vacancy on the Si site near the SiO₂-on-4H-SiC(1-100) interface, at a depth of 5.5 Å in the 4H-SiC from interface 1, site bound to 4 C by DFT-HSE06 (remark: one site in one model) → total spin magnetic moment (q = -2) 2 Bohr magnetons, d_min(C–C) across the vacancy, q = -2 3.25 Å, largest Hirshfeld-projected spin on any one atom, an C atom, charge state -2 0.54 Bohr magnetons